{"compound": "bare Mo(110) surface", "system": "surface Mo atom (bonded to 10 Mo, and to P and Cl of the adsorbate; 0.1 Å above the adsorbate-free surface's top heavy atom) beside reacted PCl3 (split into P (on Mo) and 3 × Cl (on Mo)), coverage = 0.89/nm2", "method": "PBEsol ΔSCF on r²SCAN+rVV10 geometries", "remark": "its lab check passed, but had no case like this; other products may be lower", "core-level Mo 3d5/2 binding energy (from the Fermi level, calibrated to one measured line) [eV]": 227.83, "core-level Mo 3d5/2 binding-energy shift (relative to the substrate's own line) [eV]": -0.07}